Mo2Te3Se (P63/mmc), temperature: 900, bands: hse06, carriers: electrons, doping: 19 | phonons at Γ and the response to a field (r2SCAN+rVV10) | static dielectric constant used in AMSET 15.8 | effective POP energy 31 meV
ordered NaIn₀.₅Al₀.₅Sn₂ (P2₁), temperature: 900, bands: hse06, carriers: electrons, doping: 19 | phonons at Γ and the response to a field (r2SCAN) | static dielectric constant used in AMSET 24.5 | effective POP energy 13 meV